DFT results

Formula; Space group; Theory; Remark; Formation energy [eV per atom]
ZrHfSiN; R3m; PET-MAD-S 1.6 (machine-learned potential); -; -1.18
PdNiSi2; P21/m; r2SCAN+rVV10; doubtful: it includes the strain energy of another functional's geometry; -0.48
YSc2AlN4; Cm; LDA; doubtful: it includes the strain energy of another functional's geometry; -2.00
FeW3; R-3m; PET-OMat-S (machine-learned potential); -; 0.16
PbZrSr2O6; P4/mmm; LDA; -; -2.83
ZrCs2BrI5; I4mm; PET-OMAD-S (machine-learned potential); -; -1.49
Mn3Ni3SbP2; P-6; PBEsol; doubtful: it includes the strain energy of another functional's geometry; -0.39
NiPrGe; Pnma; PBE; -; -0.68
AlB3N2P2; Imm2; r2SCAN+rVV10; doubtful: it includes the strain energy of another functional's geometry; -0.35
Ni4GePt; P-6m2; PBEsol; -; -0.13
NiIrMn2; C2/m; SevenNet-0 (machine-learned potential); -; -0.01
AlLa6Sb; P4/mmm; r2SCAN; -; -0.47
RbAsTe2; P4/mbm; r2SCAN; -; -0.31
NiCdCa2O6; P4/mmm; PBEsol; -; -1.33
CuTa; P4/nmm; PBEsol; doubtful: it includes the strain energy of another functional's geometry; 0.15
Pt2TiZn; Fm-3m; PBEsol; -; -0.75